Simulation summary

Formula	Case	Method	Remark	Result
amorphous Ga-Zn-O with Ga:Zn = 1:2	O atom (bonded to 1 Ga and 3 Zn; 3.86 Å from the defect) at interstitial H (charge +1; as a hydroxyl; nearest metals Zn at 2.3 Å, Ga at 2.4 Å, Ga at 2.8 Å, Zn at 3.0 Å and Zn at 3.1 Å)	r2SCAN	such values missed their lab check; a learned potential made the glass; includes a lasting rearrangement of the glass	¹⁷O quadrupole coupling C_Q (eQV_zz/h) -1.80 MHz; EFG tensor asymmetry 0.57
In-Ga-Zn oxide (amorphous, 3:1:2 metal atomic ratio)	O atom (bonded to 4 In; to 3 In without the defect; 2.58 Å from the defect) at an O vacancy holding one H (charge +1; as H on metal; the missing O was bonded to 3 In; nearest metals In at 2.0 Å, In at 2.0 Å, In at 2.2 Å, Ga at 3.5 Å and Zn at 3.7 Å)	LAK on r2SCAN geometries	such values missed their lab check; a learned potential made the glass	¹⁷O quadrupole coupling C_Q (eQV_zz/h) 2.52 MHz
low-density a-InGaZnO₄ (ρ = 5.24 g/cm³)	O atom (bonded to 2 Ga and 1 Zn; 2.90 Å from the defect) at interstitial H (charge -1; as H on metal; nearest metals Zn at 1.6 Å, In at 2.0 Å, Ga at 2.9 Å, Ga at 3.1 Å and In at 3.3 Å)	r2SCAN	such values missed their lab check; a learned potential made the glass; usually not the lowest form at this charge	¹⁷O quadrupole coupling C_Q (eQV_zz/h) 6.02 MHz; EFG tensor asymmetry 0.54
In-Ga-Zn oxide (amorphous, 2:1:1 metal atomic ratio)	O atom (bonded to 2 In, 1 Ga and 1 Zn; 2.89 Å from the defect) at an O vacancy holding one H (charge -1; as H on metal; the missing O was bonded to 1 In and 2 Ga; nearest metals Ga at 1.8 Å, In at 2.1 Å, Ga at 2.7 Å, In at 3.2 Å and Zn at 3.3 Å)	r2SCAN	such values missed their lab check; a learned potential made the glass; it may ionize in a larger cell; metals trap two of the electrons, and in HSE06 such forms are almost never as stable as charge +1; includes a lasting rearrangement of the glass	¹⁷O quadrupole coupling C_Q (eQV_zz/h) -2.27 MHz; EFG tensor asymmetry 0.18
In-Ga-Zn oxide (amorphous, 2:1:2 metal atomic ratio)	O atom (bonded to 2 Ga and 1 Zn; 2.95 Å from the defect) at an O vacancy (charge +2; the missing O was bonded to 2 In and 1 Zn; nearest metals In at 2.3 Å, In at 2.4 Å, Zn at 2.8 Å, In at 2.8 Å and In at 3.1 Å)	r2SCAN	such values missed their lab check; a learned potential made the glass	¹⁷O quadrupole coupling C_Q (eQV_zz/h) 3.26 MHz; EFG tensor asymmetry 0.49
amorphous In₂O₃ (a-In₂O₃)	O atom (bonded to 4 In at 2.08 to 2.36 Å), melt-quench model no. 2, without defects	r2SCAN	such values missed their lab check; a learned potential made the glass	¹⁷O quadrupole coupling C_Q (eQV_zz/h) 2.50 MHz; EFG tensor asymmetry 0.63
In-Ga-Zn oxide (amorphous, 2:2:1 metal atomic ratio)	O atom (bonded to 1 In, 1 Ga and 1 Zn at 1.81 to 2.15 Å), melt-quench model no. 3, without defects	HSE06 on r2SCAN geometries	such values missed their lab check; a learned potential made the glass	¹⁷O quadrupole coupling C_Q (eQV_zz/h) 6.05 MHz
In-Ga-Zn oxide (amorphous, 1:1:4 metal atomic ratio)	O atom (bonded to 2 In and 2 Zn; 3.61 Å from the defect) at interstitial H (charge -1; as a hydroxyl; nearest metals Ga at 2.5 Å, Zn at 2.6 Å, Zn at 2.6 Å, In at 2.6 Å and Zn at 2.7 Å)	LAK on r2SCAN geometries	such values missed their lab check; a learned potential made the glass; it may ionize in a larger cell; metals trap two of the electrons, and in HSE06 such forms are almost never as stable as charge +1	¹⁷O quadrupole coupling C_Q (eQV_zz/h) 1.74 MHz
In-Ga-Zn oxide (amorphous, 4:2:3 metal atomic ratio)	O atom (bonded to 4 In; 3.99 Å from the defect) at an O vacancy holding one H (charge -1; as H on metal; the missing O was bonded to 2 In and 1 Ga; nearest metals In at 1.9 Å, In at 2.1 Å, Ga at 2.9 Å, In at 3.1 Å and Ga at 3.2 Å)	HSE06 on r2SCAN geometries	such values missed their lab check; a learned potential made the glass; it may ionize in a larger cell; metals trap two of the electrons, and in HSE06 such forms are almost never as stable as charge +1; includes a lasting rearrangement of the glass	¹⁷O quadrupole coupling C_Q (eQV_zz/h) -1.52 MHz
amorphous Ga2O3	O atom (bonded to 3 Ga; 2.67 Å from the defect) at an O vacancy holding one H (charge -1; as H on metal; the missing O was bonded to 3 Ga; nearest metals Ga at 1.5 Å, Ga at 1.7 Å, Ga at 2.2 Å, Ga at 2.9 Å and Ga at 3.4 Å)	HSE06 on r2SCAN geometries	such values missed their lab check; a learned potential made the glass; metals trap two of the electrons, and in HSE06 such forms are almost never as stable as charge +1; includes a lasting rearrangement of the glass	¹⁷O quadrupole coupling C_Q (eQV_zz/h) 7.38 MHz
amorphous Ga-Zn oxide (Ga:Zn = 1:5)	O atom (bonded to 1 Ga and 3 Zn; 2.80 Å from the defect) at an O vacancy holding two H (charge 0; as two H on metals; the missing O was bonded to 4 Zn; nearest metals Zn at 1.7 Å, Zn at 1.8 Å, Zn at 2.8 Å, Zn at 2.9 Å and Zn at 3.7 Å)	HSE06 on r2SCAN geometries	such values missed their lab check; a learned potential made the glass	¹⁷O quadrupole coupling C_Q (eQV_zz/h) 2.48 MHz
In-Ga-Zn oxide (amorphous, 1:3:6 metal atomic ratio)	O atom (bonded to 2 Ga and 1 Zn; 2.89 Å from the defect) at an O vacancy holding two H (charge 0; as two H on metals; the missing O was bonded to 1 Ga and 3 Zn; nearest metals Zn at 2.0 Å, Zn at 2.1 Å, Ga at 2.6 Å, Zn at 2.8 Å and Zn at 3.3 Å)	LAK on r2SCAN geometries	such values missed their lab check; a learned potential made the glass	¹⁷O quadrupole coupling C_Q (eQV_zz/h) 5.26 MHz